Task: estimate the MACE-MPA-0+D3(BJ) (machine-learned potential) result for Ga substituting for Zn in Zn4SnSiO8 (space group I-4) (1 in 8).
Answer: substitution energy -0.47 eV

Q: What does PW91 give for Bi_Sn in SnMg₂Se₃ (space group Immm, No. 71) (site fraction 1/5) (remark: doubtful: it includes the strain energy of another functional's geometry)?
A: The substitution energy is 1.23 eV.

Task: estimate the DFT (PBEsol) result for Sb substituting for Ge (next to 3 Si and 1 Sn) in SnSi2CGe2 (space group P3m1) (1 in 8).
Answer: substitution energy 0.97 eV

Task: estimate the PET-OMAD-S (machine-learned potential) result for Ta_Hf in Hf₂CO (space group R-3m, No. 166) (site fraction 1/14).
Answer: substitution energy 1.36 eV

Q: What does MACE-MPA-0 (machine-learned potential) give for As_Se (site 2 of 3) in MoTaSSe₃ (space group P3m1, No. 156) (site fraction 1/12) (remark: doubtful: it includes the strain energy of another functional's geometry)?
A: The substitution energy is 1.51 eV.

Task: estimate the DFT (PBE) result for Ag_Cu in GaCd₂CuS₄ (space group I-42m, No. 121) (site fraction 1/5).
Answer: substitution energy 0.14 eV

Q: What does optB86b-vdW give for Zr_Hf in Nb₂HfCN₂ (space group P-3m1, No. 164) (site fraction 1/4) (remark: doubtful: it includes the strain energy of another functional's geometry)?
A: The substitution energy is 0.05 eV.

Task: estimate the DFT (PBE) result for S_N (site 2 of 4) in MoWN₂ (space group P3m1, No. 156) (site fraction 1/16).
Answer: substitution energy 2.18 eV

Task: estimate the r2SCAN+D3(BJ) result for Nb_Ti in MoTiS₃Se (space group P3m1, No. 156) (site fraction 1/4).
Answer: substitution energy 0.78 eV

Task: estimate the DFT-LDA result for Na_Ba in SnTiSrBaO₆ (space group F-43m, No. 216) (site fraction 1/4) (remark: doubtful).
Answer: substitution energy 4.98 eV

Task: estimate the PW91 result for Ge_Al (site 4 of 4) in Al₂InSb₃ (space group P1, No. 1) (site fraction 1/8) (remark: doubtful: it includes the strain energy of another functional's geometry).
Answer: substitution energy 1.00 eV

Task: estimate the DFT (PBE) result for Zn_Al in Al₂Ir (space group P4/mmm, No. 123) (site fraction 1/16).
Answer: substitution energy 0.32 eV

Task: estimate the PBE+D2 result for Cl_N in rock salt TiN (site fraction 1/16) (remark: doubtful: it includes the strain energy of another functional's geometry).
Answer: substitution energy 3.89 eV

Q: What does r2SCAN meta-GGA give for Mg_Ni (6-fold site) in Ni₃S₄ (space group I4₁/amd, No. 141) (site fraction 1/12) (remark: doubtful: it includes the strain energy of another functional's geometry)?
A: The substitution energy is -0.82 eV.

Q: What does r2SCAN meta-GGA give for S_Ge (next to 4 Ge) in Si₅Ge₄Sn (space group Imm2, No. 44) (site fraction 1/20)?
A: The substitution energy is 1.57 eV.

Q: What does DFT (PBEsol) give for Al_Ge (next to 4 Ge) in Ge₃Si (space group P-4m2, No. 115) (site fraction 1/24) (remark: doubtful: it includes the strain energy of another functional's geometry)?
A: The substitution energy is 0.28 eV.